Calculated properties

[DFT (PBEsol)] trigonal TiTaWRu₃ (P3m1, No. 156): lowest zone-center optical phonon frequency (negative if imaginary) = 82.87 cm⁻¹
[HISS] MoNiCu (I4mm) (remark: without LO-TO splitting): top zone-centre optical mode = 258 cm⁻¹
[mTASK] rhombohedral Pb₃Bi₂Se₆ (R3̄m, No. 166): reciprocal of the direction-averaged inverse hole effective mass = 0.344 m0
[hybrid DFT (HSE06)] orthorhombic Ti₆C (Cmmm, No. 65), fixed Ti₆O cell: theoretical bandgap energy = 0.00 eV
[WC] trigonal Hf₃GeSn₂ (P3m1, No. 156): mean density of states in a window of roughly ±0.2 eV centred on E_F = 0.579 states/eV per atom
[hybrid DFT (HSE06)] cubic TaRhGe (F4̄3m, No. 216): theoretical bandgap energy = 1.75 eV
[DFT (PBEsol)] MgCd3S2Se2 (Fmm2): Debye temperature derived from elastic moduli = 211.2 K
[vdW-DF-C09] rhombohedral ScSbO₃ (R3m, No. 160): atomic volume = 14.4 Å³ per atom
[DFT (PBEsol)] rhombohedral Hf₃Al₅B (R32, No. 155): bulk elastic modulus = 125 GPa
[PET-OMat-S (machine-learned potential)] tetragonal ZnCN₂ (I4̄2d, No. 122): ΔE_f = -0.15 eV/atom
[MS-PBEl] hexagonal MoN (P6₃/mmc, No. 194), biaxially strained by +1.2% in the (112̄0) plane: mean density of states in a window of roughly ±0.2 eV centred on E_F = 0.362 states/eV per atom, strain energy = 6.392 meV per atom, average in-plane normal stress (+ tensile, − compressive) = 8.930 GPa
[DFT (PBEsol)] monoclinic CaOCl (C2/m, No. 12) (remark: without LO-TO splitting): top zone-centre optical mode = 836 cm⁻¹
[HSEsol] cubic Ca₃GaO (Pm3̄m, No. 221), biaxially strained by -1.6% in the (001) plane: lowest zone-center optical phonon frequency (negative if imaginary) = 116.1 cm⁻¹
[hybrid DFT (HSE06)] trigonal MgCd₅S₂Te₄ (P3m1, No. 156), under 1.5 GPa pressure (remark: without LO-TO splitting): top zone-centre optical mode = 377 cm⁻¹
[hybrid DFT (HSE06)] tetragonal CaMgS₂ (P4/mmm, No. 123), biaxially strained by +1.2% in the (001) plane: theoretical min. direct gap = 3.155 eV, strain energy = 2.601 meV per atom, average in-plane normal stress (+ tensile, − compressive) = 1.742 GPa
[DFT (r2SCAN)] tetragonal VRh₄ (I4/m, No. 87): atomic volume = 13.5 Å³ per atom
[DFT (r2SCAN)] rhombohedral PdAg₂Sn₄ (R3̄m, No. 166): lowest zone-center optical phonon frequency (negative if imaginary) = 35.80 cm⁻¹
[DFT (r2SCAN)] YHfRuAg (P4mm): mean density of states in a window of roughly ±0.2 eV centred on E_F = 0.639 states/eV per atom, Fermi-surface average of v_F = 4.224 10⁵ m/s, directionally averaged bare plasma frequency = 4.446 eV, free-carrier plasma energy in the ab plane = 4.399 eV, c-axis Drude plasma frequency = 4.541 eV, product of resistivity and electron mean free path, averaged over directions = 12.41 10⁻¹⁶ Ω m²
[DFT (r2SCAN)] Sr3ZnN2O (P4/mmm) (remark: doubtful): effective mass of electrons = 0.56 m0
[DFT (r2SCAN)] PtPd3Ge2Si2 (Amm2): atomic volume = 15.1 Å³ per atom
[rev-vdW-DF2] monoclinic Sb₂S₂Te (C2/m, No. 12): theoretical bandgap energy = 0.79 eV
[DFT (r2SCAN)] rhombohedral BaCuZnGa (R3m, No. 160): ΔE_f = -0.28 eV/atom
[hybrid DFT (HSE06)] rhombohedral Cd₃SnS₃Te (R3m, No. 160), fixed Cd₃ZnS₃Te cell: theoretical min. direct gap = 1.718 eV
[DFT (r2SCAN)] monoclinic VNbGe₄ (C2/m, No. 12): ΔE_f = -0.15 eV/atom